| Formula | System | Functional | Result |
|---|---|---|---|
| CH3CH(CH3)C(CH3)CH3 adsorbed on Al-terminated RuAl(100) | - | rev-vdW-DF2 | shortest C–Al bond length between adsorbate and surface 2.12 Å; max. C-C bond length (adsorbate) 1.56 Å |
| CH2CHC adsorbed on Al-terminated θ-CuAl2(001) | - | rev-vdW-DF2 | shortest C–Al bond length between adsorbate and surface 2.00 Å; max. C-C bond length (adsorbate) 1.47 Å; longest C-H bond length in the adsorbate 1.11 Å |
| adsorbed CH2CHCHC on Al-terminated Al3Ti(110) | - | rev-vdW-DF2 | shortest C–Al bond length between adsorbate and surface 1.93 Å; shortest C–Ti bond length between adsorbate and surface 2.21 Å; max. C-C bond length (adsorbate) 1.43 Å; longest C-H bond length in the adsorbate 1.10 Å |
| adsorbed CH3 on clean NiAl(110) | coverage 1.08 per nm², intact | RPBE | shortest bond from adsorbate C to surface Al 2.20 Å |
| adsorbed CH2OH on Al-terminated Al3Ta(110) | - | rev-vdW-DF2 | shortest C–Al bond length between adsorbate and surface 2.05 Å; shortest O–Al bond length between adsorbate and surface 1.94 Å; intra-adsorbate C–H bond length 1.10 Å; intra-adsorbate C–O bond length 1.51 Å; intra-adsorbate O–H bond length 0.98 Å |
| C2 adsorbed on Al/Sc-terminated Al3Sc(111) precovered with 13.8 Al per nm² | 1.16 nm² cell | rev-vdW-DF2 | shortest C–Al bond length between adsorbate and surface 1.95 Å; shortest C–Sc bond length between adsorbate and surface 2.26 Å; internal C-C bond length of the adsorbate 1.55 Å |
| SiMe4 adsorbed on bare α-Al2O3(0001) | coverage 0.73 per nm², intact | r2SCAN+rVV10 | shortest bond from adsorbate C to surface Al 2.38 Å; largest change in Si-C bond length on adsorption 0.026 Å |